As measured, Cs2MgGe3Se8 (P212121) has a band gap of 2.04 eV (orthorhombic). vdW-DF2 gives Cs2MgGe3Se8 [No. 19] a computed bandgap of 0.96 eV.